First-principles data

Within r2SCAN, SrF2 (Fm-3m) (fluorite-type structure, in tension along [110], other stresses relaxed) (remark: past the first instability in r2SCAN) is found to have an interatomic distance of the most elongated Sr-F neighbor pair at 30% strain in tension of 2.998 angstrom and an interatomic distance of the most elongated Sr-F neighbor pair at 32.5% strain in tension of 3.048 angstrom.